First-principles data

crystal & system & theory & remark & charge state of lowest formation energy over the whole Si band gap [e] \\
\hline
interstitial O near the interface of HfO2/SiO2 on Si(001) & 0.9 Å into the amorphous HfO2 from interface 2, the first interface of SiO2 with HfO2, bonded to 1 Hf + 1 O + 1 Si at charge 0, bonded to 1 Hf + 2 Si at charge -2 & TASK & one site in one model; shallow levels aren't counted; includes a wider rearrangement of the stack; the defect moves or rebonds away from this site; its depth differs with its charge & -2 \\
O vacancy near the interface of Hf$_{0.5}$Zr$_{0.5}$O$_{2}$/SiO$_{2}$ on the Si(001) substrate & 0.2 Å into the Si from interface 4, the lower (001) face of Si against SiO2, at a site bonded to 2 Si & HSE06 & one site in one model; shallow levels aren't counted & 0.00 \\
a regular Si atom (as a self-trapping site) near the interface of SiO2 on Si(001) (model 4) & 1.9 Å into the amorphous SiO2 from interface 1, at a site bonded to 4 O & TASK & one site in one model; shallow levels aren't counted & 0.00 \\